Task: estimate the r²SCAN result for tetragonal KAlSe2 in I4/mcm, No. 140 (biaxially strained by -2.4% in the (001) plane).
Answer: onset of strong absorption (10 per μm) 4.306 eV, reflectance at 589 nm 15.97 %, refractive index at 589 nm 2.331, extinction coefficient at 589 nm 0.000, refractive index at 193 nm 2.745 and extinction coefficient at 193 nm 2.013

Q: What does MACE-MPA-0 (machine-learned potential) give for trigonal Ir3Si2 in P-3m1, No. 164?
A: The lowest optical phonon at the zone centre (negative if imaginary) is 129.1 cm⁻¹.

Q: What does MACE-MPA-0 (machine-learned potential) give for CuInSnTe4 in I-4 (remark: without LO-TO splitting)?
A: The highest zone-center phonon is 170 cm-1.

Task: estimate the r²SCAN result for rhombohedral NaIn4I5 in R-3m, No. 166 (biaxially strained by +2.4% in the (0001) plane).
Answer: volume 41 Å³/atom

Task: estimate the GGA-PBEsol result for monoclinic KYSiSe2S2 in P21, No. 4.
Answer: theoretical band gap 2.3 eV

Task: estimate the GGA-PBEsol result for trigonal Cd2Au2AsSb in P3m1, No. 156.
Answer: volume 22 Å³/atom

Task: estimate the SOGGA result for trigonal Cd5MgSe4Te2 in P3m1, No. 156 (uniaxial strain ε = -0.8% along [11-20]) (remark: doubtful: the gap is so narrow that the bands may be crossed or inverted).
Answer: theoretical band gap 0.1 eV

Task: estimate the GW (G0W0@HSE06) result for BaGe2O3 in C2/c (at 2 GPa).
Answer: theoretical band gap 2.9 eV

Task: estimate the PET-MAD-S 1.6 (machine-learned potential) result for tetragonal AuZn2Ag in P4/mmm, No. 123.
Answer: shear modulus (Hill average) 22.01 GPa, Young's modulus (Hill average) 61.40 GPa, elastic constant C11 101.1 GPa, elastic constant C12 95.70 GPa, elastic constant C13 93.23 GPa and elastic constant C33 111.4 GPa

Q: What does rVV10 give for rhombohedral C3H12GaN in R3m, No. 160 (pressure: 4 GPa) (remark: doubtful)?
A: The electron effective mass is 1.71 m_e.

Task: estimate the HSE result for cubic Cr4AgZnO8 in F-43m, No. 216.
Answer: volume 11 Å³/atom

Task: estimate the GGA-PBEsol result for monoclinic KAuPSe3 in C2/m, No. 12 (uniaxial strain ε = +1.2% along [100]).
Answer: volume 26 Å³/atom

Q: What does PET-OMAD-S (machine-learned potential) give for monoclinic Ga8AsP3Sb4 in C2, No. 5?
A: The lowest optical phonon at the zone centre (negative if imaginary) is 52.44 cm⁻¹.

Q: What does rSCAN give for monoclinic Ga5P3As2 in C2, No. 5 (biaxially strained by -2% in the (010) plane)?
A: The hole mass (harmonic mean over directions) is 0.200 m_e.

Task: estimate the LDA result for CaFe2B2 in I4/mmm.
Answer: magnetic moment 0.0 μB/atom

Q: What does RS-DDH give for orthorhombic silicon disulfide (-4.5% biaxial strain in (010), no Poisson relaxation)?
A: The extinction coefficient at 589 nm is 0.000.

Q: What does r²SCAN give for FeB-type MnB in Pnma?
A: The density of states within about 0.2 eV of the Fermi level is 0.218 states/eV per atom, the spin polarisation near the Fermi level is 0.40 % and the largest spin moment on one atom is 2.174 μB.

Task: estimate the HSE result for monoclinic YAlTa2O8 in P2, No. 3.
Answer: onset of strong absorption (10 per μm) 5.890 eV, reflectance at 589 nm 13.05 %, refractive index at 589 nm 2.131, extinction coefficient at 589 nm 0.000, refractive index at 193 nm 3.084 and extinction coefficient at 193 nm 0.690

Q: What does SevenNet-l3i5 (machine-learned potential) give for RhNi4 in I4/mmm (-2% biaxial strain in the (001) plane)?
A: The volume is 12 Å³/atom.

Q: What does r²SCAN give for triclinic Cu4ZnAl in P-1, No. 2?
A: The formation energy is -0.1 eV/atom.

Q: What does PET-MAD-S 1.6 (machine-learned potential) give for GeSnSTe in P4/mmm (remark: without LO-TO splitting)?
A: The highest zone-center phonon is 118 cm-1.

Q: What does r²SCAN give for monoclinic Na4NiO4 in C2/m, No. 12?
A: The theoretical band gap is 0.0 eV.

Task: estimate the HSE result for monoclinic Hf2InTe4 in P2/m, No. 10.
Answer: volume 34 Å³/atom

Q: What does SCAN+rVV10 give for trigonal VZr2Pt2S10 in P-3m1, No. 164?
A: The magnetic moment is 0.1 μB/atom.